DFT results

DFT-r2SCAN gives the (100) surface of SmAuGa [Pnma] a surface energy σ of 1.34 J/m2.
DFT-r2SCAN gives a (111̄)-oriented surface of C-type aluminum metaphosphate a surface energy σ of 1.19 J/m2.
DFT-r2SCAN predicts that a (022̄1)-oriented surface of paraelectric lithium tantalate has a surface energy σ of 1.29 J/m2.
r2SCAN+rVV10 gives a (001)-oriented surface of P3 Rb1 Zn4 [P4/mmm, no. 123] (remark: may be polar) a surface energy σ of 0.96 J/m2.
DFT-r2SCAN gives a (011̄2)-oriented surface of Co2 La9 Pb3 [P3̄m1, no. 164] (without spin polarization) a surface energy σ of 0.73 J/m2.
DFT-r2SCAN predicts that a (110)-oriented surface of F1 Na3 Te1 [Pm3̄m, no. 221] has a surface energy σ of 0.46 J/m2.
DFT-r2SCAN predicts that a (101)-oriented surface of Co1 In8 Li2 [P4/mmm, no. 123] has a surface energy σ of 0.61 J/m2.
DFT-r2SCAN predicts that the (010) surface of Ca2Au3Ga2 [Cmcm] has a surface energy σ of 0.86 J/m2.
DFT-r2SCAN gives a (001)-oriented surface of Ag1 Al1 Cd1 Te3 [C222, no. 21] a surface energy σ of 0.29 J/m2.
r2SCAN+rVV10 predicts that a (101̄)-oriented surface of Ag2 Se2 Te1 [C2/m, no. 12] (remark: perhaps lowered by a distortion) has a surface energy σ of 0.50 J/m2.
r2SCAN+rVV10 predicts that the (331) surface of CaSe [F-43m] (remark: may be polar) has a surface energy σ of 0.76 J/m2.
DFT-r2SCAN predicts that a (100)-oriented surface of Ge1 Na2 Se3 [P2₁/c, no. 14] has a surface energy σ of 0.17 J/m2.
DFT-r2SCAN predicts that a (101̄3)-oriented surface of Ca1 Ga1 Ge1 [P6₃/mmc, no. 194] has a surface energy σ of 0.78 J/m2.
r2SCAN+rVV10 predicts that a (0001)-oriented surface of tin disulfide [R3̄m, no. 166] has a surface energy σ of 0.14 J/m2.
r2SCAN+U gives the (110) surface of spinel ZnFe2O4 [Fd-3m] a surface energy σ of 1.55 J/m2.
DFT-r2SCAN predicts that a (213̄0)-oriented surface of Ag3 Au2 Ba3 [P6̄2m, no. 189] has a surface energy σ of 0.55 J/m2.
DFT-r2SCAN predicts that a (001)-oriented surface of Co1 Li4 O6 Te1 [C2, no. 5] (remark: may be polar) has a surface energy σ of 2.01 J/m2.
DFT-r2SCAN gives a (201)-oriented surface of Gd1 La2 Si2 [P4/mbm, no. 127] a surface energy σ of 1.02 J/m2.
DFT-r2SCAN predicts that a (211)-oriented surface of Cd6 O8 Pb1 [Fm3̄m, no. 225] has a surface energy σ of 1.25 J/m2.
r2SCAN+rVV10 predicts that the (10-14) surface of 9R Li [R-3m] has a surface energy σ of 0.54 J/m2.
r2SCAN+rVV10 gives the (112) surface of TiSn4O10 [P-1] a surface energy σ of 1.31 J/m2.
DFT-r2SCAN predicts that a (001)-oriented surface of Ga3 Si1 Y3 [Imm2, no. 44] has a surface energy σ of 0.90 J/m2.
r2SCAN+rVV10 predicts that a (110)-oriented surface of Ag2 S3 Si1 [Cc, no. 9] (remark: may be polar) has a surface energy σ of 0.51 J/m2.
DFT-r2SCAN gives a (001)-oriented surface of Bi1 La3 O2 [I4/mmm, no. 139] a surface energy σ of 0.69 J/m2.
DFT-r2SCAN predicts that a (131)-oriented surface of Se3 Zr2 [C2/m, no. 12] has a surface energy σ of 0.55 J/m2.
DFT-r2SCAN predicts that a (101̄1)-oriented surface of N1 O1 Zr6 [P3̄1c, no. 163] has a surface energy σ of 2.02 J/m2.
DFT-r2SCAN gives the (001) surface of Ga2SiO5 [I41/amd] a surface energy σ of 1.06 J/m2.
DFT-r2SCAN gives a (101̄1)-oriented surface of C1 Ge1 Ti1 V1 [P3̄m1, no. 164] a surface energy σ of 2.10 J/m2.
r2SCAN+rVV10 gives a (100)-oriented surface of ordered Mg₀.₂Hg₀.₄Cd₀.₄Te [I4̄m2, no. 119] a surface energy σ of 0.35 J/m2.
DFT-r2SCAN predicts that a (210)-oriented surface of antiperovskite Sc₃PbB has a surface energy σ of 1.75 J/m2.
DFT-r2SCAN predicts that a (101̄0)-oriented surface of B2 Gd1 Ru3 [P6/mmm, no. 191] has a surface energy σ of 2.27 J/m2.
DFT-r2SCAN gives a (011)-oriented surface of ordered Rb₀.₈Na₀.₂NbO₃ [Pm, no. 6] a surface energy σ of 0.79 J/m2.